Simulation summary

When the (100) surface of orthorhombic hafnium iridium silicide (Hf2IrSi2) (space group Immm, No. 71) (slab thickness = 5.6 Å) is calculated with TM, the DOS within ~0.2 eV of EF is 0.639 states/eV per atom. When tetragonal Sr2PtAuAl12 intermetallic (space group I4/mmm, No. 139) is calculated with r2SCAN, the heat of formation is -0.45 eV atom⁻¹. When tetragonal As4CdIn2Si (space group I-42m, No. 121) is calculated with vdW-DF-cx, the elastic stiffness constant C44 is 35.88 GPa, the ν_VRH is 0.298, the isotropic aggregate VP is 4.184 km/s, the polycrystalline shear wave velocity is 2.245 km/s and the Debye temperature from elastic constants is 249.7 K. We ran r²SCAN+rVV10 on tetragonal scandium manganese lead silicide (Sc4Mn4Pb3Si) (space group I4mm, No. 107) and found that its heat of formation is -0.40 eV atom⁻¹. We ran HSE06 on the (010) surface of monoclinic magnesium cadmium telluride (MgCdTe2) (space group Cm, No. 8) (slab thickness = 9.2 Å) and found that its computed E_gap is 2.77 eV. When monoclinic cesium barium thorium sulfide (Cs2BaThS4) (space group P2/m, No. 10) is calculated with PBEsol, the Voigt–Reuss–Hill shear modulus is 19.09 GPa, the VRH Young's modulus is 48.72 GPa and the ν_VRH is 0.276. When S-site P (site 3 of 4) in rhombohedral Cd6S4Se3Zn (space group R3m, No. 160) (substitution level 1/12) is calculated with AM05 (remark: doubtful: it includes the strain energy of another functional's geometry), the ΔE_sub is 2.36 eV. When the neutral F vacancy (site 1 of 2) in monoclinic ClCs5F4 (space group C2/m, No. 12) (30-atom supercell) is calculated with r²SCAN0, the computed width of the largest electronic gap close to EF is 5.406 eV, the computed energy gap between occupied and unoccupied states is 1.602 eV, the net magnetic moment of the simulation cell (spin only) is 1 Bohr magnetons and the highest spin magnetic moment among all atomic sites is 0.020 Bohr magnetons. We ran TM on Al-site Mo in Rh2O3(II)-type Al2O3 (with 12.5% molybdenum) (remark: doubtful: differences from other cells or methods may come from unequal k-meshes, smearings or other settings) and found that its highest spin magnetic moment among all atomic sites is 2.427 Bohr magnetons. When the neutral Al vacancy in triclinic Pt8PdAl2 intermetallic (space group P-1, No. 2) (33-atom supercell) is calculated with r2SCAN, the average outward displacement of the defect's nearest neighbors is -0.037 Å and the displacement d_max of the most displaced host atom is 0.154 Å. When the (10-10) surface of Fe7Co2 (space group P-3m1) (3.4 Å film) is calculated with PBEsol, the vacuum work function is 4.39 eV. When the (110) surface of Ni4ZnAl3 (space group P4/mmm) (4.0 Å film) is calculated with PBEsol, the specific surface energy is 1.85 J/m^2. When monoclinic Al4GaPSb4 (space group Cm, No. 8) is calculated with PBEsol, the cell length a is 7.345 Å, the b-axis lattice constant is 21.29 Å and the lattice parameter c is 4.255 Å. We ran LDA on monoclinic yttrium oxide (Y2O3) (space group C2/m, No. 12) and found that its electron effective mass m* is 0.78 m₀. When Al-site As (next to 4 Al and 8 Ni) in orthorhombic Ni5Al3 intermetallic (space group Cmmm, No. 65) (substitution level 1/12) is calculated with HSE06, the DOS within ~0.4 eV of EF is 0.350 states/eV per atom. We ran SevenNet-0 (machine-learned potential) on Ti-site Pb in NiAs-type SeTi (substitution level 1/18) and found that its ΔE_sub is 2.81 eV. We ran r2SCAN on Se-site Cl in chalcopyrite AgGaSe2 (substitution level 1/16) and found that its computed width of the largest electronic gap close to EF is 0.749 eV and its computed energy gap between occupied and unoccupied states is 0.000 eV. Experiment gives undoped AgGaSe2 (chalcopyrite, I-42d) a band gap of 1.83 eV (300 K). We ran r2SCAN on the (101) surface of V2MnRu3 (space group P4/mmm) (11.3 Å film) (remark: not the ground state) and found that its computed E_gap is 0.00 eV. We ran r2SCAN on the (010) surface of monoclinic lanthanum zinc titanium oxide (La2ZnTiO6) (space group P2_1/c, No. 14) (slab thickness = 11.2 Å) and found that its ionization energy is 5.98 eV. We ran PET-MAD-S 1.6 (machine-learned potential) on rhombohedral RbSbTe2 (space group R3m, No. 160) and found that its Voigt–Reuss–Hill shear modulus is 12.87 GPa, its VRH Young's modulus is 33.00 GPa, its elastic stiffness constant C11 is 39.51 GPa, its elastic stiffness constant C12 is 17.07 GPa, its elastic stiffness constant C13 is 17.49 GPa and its elastic stiffness constant C33 is 43.88 GPa. When the (010) surface of monoclinic lanthanum cobalt manganese oxide (La2CoMnO6) (space group P2_1/c, No. 14) (slab thickness = 5.4 Å) is calculated with PBEsol, the DOS within ~0.2 eV of EF is 0.521 states/eV per atom, the spin polarization near the Fermi level is -84.38 % and the highest spin magnetic moment among all atomic sites is 2.967 Bohr magnetons. We ran PET-OMat-S (machine-learned potential) on neutral Na on the Fe site in trigonal sodium actinium iron hydride (NaAcFeH6) (space group P3m1, No. 156) (54-atom supercell, elemental reference states) and found that its E_form is 1.36 eV. We ran PET-OMat-S+D3(BJ) (machine-learned potential) on monoclinic lithium uranium bromide (Li2UBr6) (space group C2/m, No. 12) and found that its heat of formation is -1.65 eV atom⁻¹. We ran r2SCAN on the (100) surface of LaPd2Ga2 (space group P4/nmm) (8.8 Å film) and found that its specific surface energy is 1.16 J/m^2. When the neutral Mg vacancy in cubic MgZrPdAg intermetallic (space group F-43m, No. 216) (32-atom supercell, elemental reference states) is calculated with MS-PBEl (remark: doubtful: it includes the strain energy of another functional's geometry), the E_form is 2.49 eV. When the (100) surface of tetragonal lanthanum manganese ruthenium phosphide (LaMnRuP2) (space group I-4m2, No. 119) (slab thickness = 6.0 Å) is calculated with r2SCAN, the computed E_gap is 0.00 eV. When cubic TaRu2In intermetallic (space group Fm-3m, No. 225) is calculated with BEEF-vdW, the heat of formation is -0.32 eV atom⁻¹. We ran r2SCAN on a (110)-oriented slab of NbRh2Al intermetallic (about 8 Å thick, with tin in place of the outermost aluminum) and found that its DOS within ~0.2 eV of EF is 0.703 states/eV per atom. We ran vdW-DF-C09 on Si-site Ge (next to 6 Hf, 2 Pd and 1 Si) in orthorhombic hafnium palladium silicide (Hf3Pd4Si4) (space group Immm, No. 71) (with 25% germanium) and found that its DOS within ~0.4 eV of EF is 0.323 states/eV per atom. We ran WC on the (010) surface of orthorhombic magnesium zinc oxide (Mg2ZnO3) (space group Cmmm, No. 65) (slab thickness = 12.7 Å) and found that its conduction band minimum below the vacuum level is 2.67 eV. We ran r²SCAN-L on Mg-site Pb (13-fold site) in rhombohedral Mg2Hf2Pt3 intermetallic (space group R3m, No. 160) (substitution level 1/8) and found that its DOS within ~0.4 eV of EF is 0.424 states/eV per atom. When Fe substituting for W in WO3 (space group P4/nmm) (25% Fe) is calculated with HLE17, the computed energy gap between occupied and unoccupied states is 0.000 eV.